First-principles data

* NH2 adlayer on the Al/Ni-terminated NiAl(110) surface, 0.94 nm² cell: rev-vdW-DF2 (remark: not checked against measurements) average formation energy per adsorbed species at 1.1 per square nanometre, relative to NH3 and H2 in the gas phase -0.45 eV, average formation energy per adsorbed species at 4.3 per square nanometre, relative to NH3 and H2 in the gas phase -0.41 eV, average formation energy per adsorbed species at 6.4 per square nanometre, relative to NH3 and H2 in the gas phase -0.39 eV, average formation energy per adsorbed species at 8.5 per square nanometre, relative to NH3 and H2 in the gas phase -0.38 eV
* short-circuited metal-insulator-metal stack (metal: Al(111), insulator: wurtzite Al0.67Sc0.33N(0001)), 8 cation planes thick, ordered alloy with zigzag chains of the rarer cation, fcc Al strained to fit the film, abrupt single-domain model, with 1/3 O added for each outermost cation at its top interface, polarized away from the top interface: LDA on r²SCAN+rVV10 geometries (remark: not checked against measurements; an electrode reconstructed) out-of-plane electric field in the film (negative when opposite to the polarization) -4.7 MV/cm
* isolated system of one neutral cesium atom and one neutral bismuth atom, lowest electronic state found, head-on collision, by centre-of-mass energy: scalar-relativistic MP2 (remark: not checked against measurements) distance of closest approach at 300 eV 1.074 Å, distance of closest approach at 1000 eV 0.800 Å, distance of closest approach at 3000 eV 0.584 Å
* wurtzite AlN with Zn on 25% of the cation sites and Zr on 25% of the cation sites, stress-free, one quasi-random Al24Zn12Zr12N48 cell: HSE (remark: not checked against measurements) lattice parameter a 3.295 Å, unit-cell parameter c 5.061 Å
* clean copper (100) surface, reaction BuSH → SH* + C4H9* (BuSH = butanethiol), 1.01 nm² cell: RPBE//r²SCAN+rVV10 (remark: not checked against measurements) energy change from isolated reactants to adsorbed products, surface annealed 0.18 eV
* the gas-phase ion-pair formation e⁻ + BH2(NHtBu) → BH(NHtBu)⁺ + H⁻ + e⁻: CCSD(T)//ωB97X-D3(BJ) (remark: not checked against measurements) thermodynamic energy threshold E_thr at 0 K 10.00 eV
* wurtzite GaN (P63mc), As on N's site next to interstitial H, net spin 1 μB at charge 0 and 0 μB at charge -1, in a metastable form at charge 0: DD-r²SCAN (remark: one charge is never the lowest (negative U)) total mass-weighted distortion ΔQ (0/-1) 1.87 amu^½ Å, largest atomic displacement between the 0 and -1 charge states 0.19 Å
* CH3CH2OH(a) → CH3CHOH(a) + H(a) on the Mo(110) facet: optB88-vdW//rev-vdW-DF2 (remark: the same calculation in rev-vdW-DF2 missed its lab check) activation energy (Ea) relative to the adsorbed reactant state 0.74 eV, saddle-point energy with respect to the gaseous reactant -0.22 eV
* amorphous SiO2 film on amorphous InGaZnO4, In atom (bonded to 5 O at 2.02 to 2.26 Å; 0.7 Å into the amorphous SiO2 from the interface) in a stack: HSE06 ΔSCF (remark: atoms' shifts narrowly missed their lab check; one small model of the interface; includes this model's interface dipole) In 3d binding energy shift relative to the average inside the amorphous InGaZnO4 0.67 eV
* Zr adatom on free-standing graphene with a 21.8° tilt grain boundary of pentagon-heptagon pairs: rev-vdW-DF2 on r²SCAN+rVV10 geometries (remark: the same calculation in r2SCAN+rVV10 missed its lab check) binding energy at the global-minimum site with respect to the free atom, positive if bound 3.24 eV, ΔETS for atom permeation, referenced to the gas-phase atom 1.74 eV, ΔE at the most stable site, relative to an adatom on the defect-free sheet -1.09 eV, saddle-point energy for permeation through the sheet, relative to an adatom on the pristine sheet 3.89 eV
* rutile (001) TiO2/GeO2 SL, 3 and 3 cation planes in turn, stress-free, space group Amm2, the ideal rutile cell's axes a ≤ b: PBEsol on r²SCAN+rVV10 geometries (remark: this method missed its lab check) electronic contribution to the permittivity along a 5.76, ε^∞_bb 5.76, c-axis electronic dielectric constant 6.42
* gaseous BBrI2, name: bromodiiodoborane: ωB97M-V//ωB97X-D3(BJ) B 2p character of the excess-electron orbital in the relaxed anion 40 %, I 5p character of the excess-electron orbital in the relaxed anion 23 %, B 2s character of the excess-electron orbital in the relaxed anion 15 %, Br 4p character of the excess-electron orbital in the relaxed anion 10 %, contribution from outside the free atoms' occupied shells to the extra electron's orbital in the optimised anion 13 %, RMS radius of the excess-electron orbital in the relaxed anion 2.1 Å